Simulation summary

formula & case & method & remark & result \\
\hline
Si$_3$N$_4$ (amorphous, surface NH$_2$: 4.3 nm⁻², surface NH: 4.3 nm⁻²) & etch step (*N)2(*NH)SiF + HF(g) + NH3(g) → (*N)2SiF2 + *NH2 + NH3(g) (HF breaking the Si-N back bond (to *NH), with NH3 as the proton's relay), reacting Si: initial d(Si-F) = 1.61 Å, d(Si-N) = 1.70, 1.78, 1.82 Å, 1.70 Å bond broken, 1.16 nm² supercell & r2SCAN+rVV10 & this method missed its lab check on barriers; a barrierless path may exist; a higher saddle may lie on the way; its edge-sharing tetrahedra may be unusually reactive; one patch of a glass that a learned potential made; one site of one small amorphous model; other bonds change too; the saddle covers only a later part of the step; the saddle covers only part of the step; the saddle may be that of another motion; the surface is metastable, as it has a lower form & reverse barrier (from the adsorbed products) 0.05 eV \\
a-InGaZnO$_4$ at a low density of 4.75 g/cm³ & O atom (of those within 4 Å) whose 1s level changes most at an O vacancy (charge +2) & r2SCAN with half a core hole & such values missed their lab check; a learned potential made the glass; some sites aren't minima in HSE06; some sites include a lasting rearrangement of the glass & shift of the onset of the O K-edge absorption (relative to the same atom without the defect, mean over the 3 sites where it's bonded to 3 In and 1 Zn) -0.59 eV; shift of the onset of the O K-edge absorption (relative to the same atom without the defect, mean over the 6 sites where it's bonded to 1 In and 2 Ga) -0.51 eV; shift of the onset of the O K-edge absorption (relative to the same atom without the defect, mean over the 5 sites where it's bonded to 1 In, 1 Ga and 1 Zn) 0.15 eV; shift of the centroid of the O K-edge absorption (relative to the same atom without the defect, mean over 36 sites) -0.13 eV; shift of the centroid of the O K-edge absorption (relative to the same atom without the defect, lowest of 36 sites) -0.76 eV; shift of the centroid of the O K-edge absorption (relative to the same atom without the defect, highest of 36 sites) 0.37 eV \\
α-cristobalite SiO$_2$(101) surface with 4.9 single silanol groups per nm² & band of the O-H stretch of OH bonded to Hf and Zr (one mode per cell) at the reacting site after the step Hf-O-H* + Zr(NMe2)4 → Hf-O-Zr(NMe2)3* + HNMe2 (earlier: HfCl4 binds at O-H and loses Cl as HCl, then H2O replaces the grafted group's Cl with OH, releasing HCl (three times)), cell area 1.6 nm² & r2SCAN+rVV10 & such values missed their lab check in r2SCAN+rVV10; the product may have lower forms & harmonic wavenumber 3835 cm-1; anharmonic wavenumber (Morse estimate) 3647 cm-1; harmonic wavenumber with D in place of H 2793 cm-1 \\
an Al vacancy near the interface of Si3N4 on the polar faces of Al0.25Ga0.75N & 3.9 Å into the Al0.25Ga0.75N from interface 2, the N face, (000-1), of Al0.25Ga0.75N against Si3N4, at a site bonded to 4 N & HISS & one site in one model; the defect moves or rebonds away from this site; the same calculation in HSE06 missed its lab check & effective correlation energy U (charge +2) -0.55 eV; effective correlation energy U (charge +1) 0.54 eV \\
amorphous In-Zn oxide (In:Zn = 2:1) & O atom (bonded to 4 In; 3.42 Å from the defect) at interstitial H (charge -1; as a hydroxyl; nearest metals In at 2.4 Å, In at 2.7 Å, In at 2.7 Å, In at 2.8 Å and Zn at 2.8 Å) & LAK on r2SCAN geometries & such values missed their lab check; a learned potential made the glass; the structure isn't a minimum in HSE06; it may ionize in a larger cell; metals trap two of the electrons, and in HSE06 such forms are almost never as stable as charge +1 & quadrupole coupling C_Q of ¹⁷O 2.93 MHz \\
fluorinated monoclinic HfO2(-111), with 18.3 F per nm² & Zr atom (bonded to 3 N and 5 C, and to F of the surface) of intact adsorbed ZrCp(NMe2)3, coverage 0.76 per nm² & r2SCAN on r2SCAN+rVV10 geometries & the surface is metastable, as it has a lower form; partly dissociated, with a bond stretched by over 18%; a bond of the surface opens & Bader charge of Zr (ground state) 2.26 e; Bader charge of Zr (with the core hole, counting its charge) 2.14 e; adsorbate's gain of Bader electrons with the core hole (which overstates the charge transfer) 0.11 \\
•N≡Ga3 dangling bond with an added F, near the interface of SiO$_2$ on polar-face GaN & 1.1 Å deep in GaN, interface 2, N-face (000$\bar{1}$) GaN/SiO$_2$ & TASK & one site in one model; one charge is only metastable; a lower structure may be missing; a nearby site is lower; a lower state of another sort isn't counted; the carrier is trapped on other atoms nearby; the same calculation in HSE06 missed its lab check & transition level above valence band of GaN (+1/0) -0.22 eV \\
tetragonal strontium titanium trioxide & strontium vacancy (V$_\text{Sr}$), net spin moment: 1 μB for charge -1, 0 μB for charge -2 & HSE06 & one charge is never the lowest (negative U); depends on the cell's size; the host itself traps this carrier about as well; may include a distortion of the host itself & transition level above valence band (-1/-2) 0.28 eV; transition level below conduction band (-1/-2) 3.07 eV \\
regular Si atom (as a self-trapping site) near the interface of amorphous HfO2 on amorphous SiO2 & layer: amorphous SiO$_2$, distance from interface 1: 2.9 Å, bonded atoms: 4 O & HSE06 & one site in one model; one charge is only metastable; this method missed its lab check & transition level above valence band of amorphous HfO2 (0/-1) 6.28 eV; transition level below conduction band of amorphous HfO2 (0/-1) -0.73 eV; transition level above valence band of amorphous SiO2 (0/-1) 7.08 eV; transition level below conduction band of amorphous SiO2 (0/-1) 0.39 eV \\
monoclinic gallium sesquioxide & complex formed by beryllium replacing gallium and the gallium vacancy (Be$_\text{Ga}$–V$_\text{Ga}$), charge -1, spin 1/2, on the Ga site with 4 O at a mean 1.84 Å and the Ga site with 6 O at a mean 2.00 Å, about C1 symmetry, nucleus: Ga with 4 O at 1.81 to 1.85 Å, 4.07 Å from the atom with the most spin & r2SCAN on HSE06 geometries & this charge is never the stable one; the ground state is unsure; the isotropic part lacks core polarization; in a test radical the isotropic part was over 25% off the all-electron value & isotropic ⁶⁹Ga hyperfine coupling a 5.94 MHz; axial ⁶⁹Ga hyperfine coupling b (A∥ = a + 2b) 1.02 MHz \\
w-aluminium nitride & complex formed by germanium replacing aluminum and the nitrogen self-interstitial (Ge$_\text{Al}$–N$_\text{i}$), charge +1, spin 1/2, about Cs symmetry, nucleus: N with 1 Ge at 1.84 Å and 3 Al at 1.89 to 1.94 Å, 2.82 Å from the atom with the most spin, mean of 2 alike & HSE06 & - & principal ¹⁴N hyperfine value (smallest in size) 1.84 MHz; principal ¹⁴N hyperfine value (middle in size) 1.87 MHz; principal ¹⁴N hyperfine value (largest in size) 4.56 MHz; core-polarization part of the isotropic ¹⁴N hyperfine coupling -0.70 MHz \\
amorphous In-Ga-Zn oxide (In:Ga:Zn = 1:4:1) & O atom (neighbours Ga at 1.90 Å (which has 4 O), Ga at 1.93 Å (5 O), Ga at 2.01 Å (5 O), Zn at 2.05 Å (4 O); 2.34 Å from the defect) at an O vacancy (charge 0; the missing O was bonded to 1 In, 1 Ga and 2 Zn; nearest metals Zn at 1.7 Å, In at 1.7 Å, Zn at 1.8 Å, Ga at 2.4 Å and Ga at 3.6 Å), 1 eV broadening, energy scale calibrated to ZnO's measured peak & r2SCAN with half a core hole & not checked against measurements; a learned potential made the glass & peak cross-section of the O K-edge absorption (1st of 4 peaks) 1.59 Mb; peak cross-section of the O K-edge absorption (2nd of 4 peaks) 1.15 Mb; peak cross-section of the O K-edge absorption (3rd of 4 peaks) 0.66 Mb; peak cross-section of the O K-edge absorption (4th of 4 peaks) 0.64 Mb \\
Ir(111) with one fcc-bound O atom per four top-layer Ir atoms (2×2 periodicity) & surface Ir atom (bonded to O and 9 Ir, and to Cl of the adsorbate; 1.2 Å below the adsorbate-free surface's top heavy atom) beside reacted MoOCl4 (split into Cl3MoO (on Ir and O) and Cl (on Ir)), adsorbed at a surface density of 0.98 × 10¹⁴ per cm² & RPBE ΔSCF on r2SCAN+rVV10 geometries & its lab check passed, but had no case like this; other products may be lower & core-level Ir 4f7/2 binding energy (from the Fermi level, calibrated to one measured line) 60.73 eV; core-level Ir 4f7/2 binding-energy shift (relative to the substrate's own line) -0.08 eV \\
Ga substituting for Si near the SiO$_2$/Al$_{0.25}$Ga$_{0.75}$N interfaces on both polar faces & within amorphous SiO$_2$, 2.3 Å from interface 1 (Al$_{0.25}$Ga$_{0.75}$N (0001), metal face, against SiO$_2$), 4 O neighbours at the site & HISS & one site in one model; a metastable level in HSE06; includes a wider rearrangement of the stack; involves a charge at which the stack's own anions bond to each other; not converged with the cell's size; the same calculation in HSE06 missed its lab check & transition level above valence band of Al0.25Ga0.75N (+1/0) 0.91 eV \\
the gas-phase protolysis MoO2F2 + CH3CH(CH3)OH → MoO2(CH3CH(CH3)O)F + HF & - & PBE0-D3(BJ)//ωB97X-D3(BJ) & the same calculation in ωB97M-V missed its lab check on activation energies & activation enthalpy at 298 K (from separated reactants, singlet path) -3.2 kJ/mol \\
hydroxylated α-Al$_2$O$_3$(0001) with 15.3 bridging OH per nm² & reaction O-Al(iBu)2* + H2O → O-Al(iBu)(OH)* + isobutane (co-reactant's ligand exchange; following O-H* + Al(iBu)3 → O-Al(iBu)2* + isobutane; the grafted Al is bonded to one O and one OH of the surface), 1.37 nm² supercell & r2SCAN+rVV10 & charges from the smooth valence density & Bader charge of the reacting Al atom at the transition state 2.43 e; Bader charge of the reacting C atom at the transition state -0.54 e; Bader charge of the reacting O atom at the transition state -1.35 e; Bader charge of the reacting H atom at the transition state 0.55 e \\
cubic diamond (carbon) & zirconium substitutional (Zr$_\text{C}$), charge +1, spin 1/2, about Cs symmetry, nucleus: C with 4 C at 1.49 to 1.58 Å and 1 Zr at 2.54 Å, 1.49 Å from the atom with the most spin, mean of 2 alike & HSE06 & - & principal ¹³C hyperfine value (smallest in size) -0.16 MHz; principal ¹³C hyperfine value (middle in size) -8.70 MHz; principal ¹³C hyperfine value (largest in size) -9.84 MHz; core-polarization part of the isotropic ¹³C hyperfine coupling -1.62 MHz \\
(0001) surface of ruthenium with every fcc hollow occupied by one hydrogen atom & Si atom (bonded to H and 2 Cl, and to 3 Ru of the surface) of intact adsorbed SiCl2, adsorbed at a surface density of 0.99 × 10¹⁴ per cm² & PBEsol ΔSCF on r2SCAN+rVV10 geometries & not checked against measurements; a bond of the surface opens & core-level Si 2p3/2 binding-energy shift (relative to Si bonded to 2 Cl in gaseous SiCl2, after adding the adsorbate-free surface's work function) -3.28 eV \\
the reaction MoH2Cp2* → MoHCp2* + H* on Mo(110) precovered with 4.6 H per nm² & 1.75 nm² cell & harmonic transition-state theory on r2SCAN+rVV10//rev-vdW-DF2 & the same calculation in rev-vdW-DF2 missed its lab check on clean surfaces' barriers; an adsorbate's ring lies on the surface, and has nearly left its metal; may be too fast, as any rise to the separated fragments isn't counted & log10 of the forward rate constant in s⁻¹ (200 °C) 11.8; log10 of the forward rate constant in s⁻¹ (300 °C) 12.1; log10 of the forward rate constant in s⁻¹ (400 °C) 12.2 \\
alpha-quartz germanium(IV) oxide & hydrogen in an interstitial position (H$_\text{i}$), charge +1, C1 symmetry, local vibrational mode: the 2nd highest of 3, a bend or wag of H across its bond to O & HSE06 at r2SCAN's lattice & - & harmonic wavenumber 1269 cm-1 \\
slab model of the tetragonal ZrO$_2$ (001) surface (P42/nmc, free-standing, 6 cation layers) & indexed with a = 3.6 Å, b = 3.6 Å, c = 5.2 Å, coverage of 1 NH$_3$ per 26 Å² on each surface & r2SCAN+rVV10 & not checked against measurements; the film left that phase as it relaxed, and what it became depends on the search & excess energy per surface area (mean of both faces, relative to the crystal and free NH3 at 0 K) 0.784 J/m²; energy relative to the bulk monoclinic (P21/c) phase and free NH3 at 0 K 271.8 meV per cation \\
In-Ga-Zn oxide (amorphous, 3:2:1 metal atomic ratio) & O atom (bonded to 3 In and 1 Ga at 1.90 to 2.36 Å), melt-quench model no. 4, without defects & HSE06 on r2SCAN geometries & such values missed their lab check; a learned potential made the glass & quadrupole coupling C_Q of ¹⁷O -2.10 MHz \\
amorphous In-Zn oxide (In:Zn = 1:5) & In atom (bonded to 5 O; 3.19 Å from the defect) at interstitial H (charge +1; as a hydroxyl; nearest metals Zn at 2.4 Å, Zn at 2.6 Å, Zn at 2.6 Å, Zn at 2.8 Å and Zn at 2.9 Å) & r²SCAN & such values missed their lab check, which had only other elements; a learned potential made the glass; includes a lasting rearrangement of the glass & quadrupole coupling C_Q of ¹¹⁵In -165 MHz; field-gradient asymmetry η 0.14 \\
bare RuAl(110) & Cl atom (in Cl4Ta; bonded to Ta; one of 2 alike) of reacted TaCl5 (split into Cl4Ta (on Al and Ru) and Cl (on Al and Ru)), coverage 1.00 per nm² & RPBE ΔSCF on r2SCAN+rVV10 geometries & not checked against measurements; other products may be lower & core-level Cl 2p3/2 binding-energy shift (relative to Cl bonded to Ta in gaseous TaCl5, a mean over 5 such atoms, after adding the adsorbate-free surface's work function) -2.63 eV \\